Computed values

SnCo2Ge (P21/c), (0 0 1) face, 13.4 Å thick layer / HSE06 (remark: doubtful: it includes the strain energy of another functional's geometry) / E_surf: 2.3 J m⁻²
Ti2SiAs3 (P-4m2), Hf_Ti center, 1/8 substitution / HSE06 (remark: doubtful: it includes the strain energy of another functional's geometry) / ΔE_sub: -0.2 eV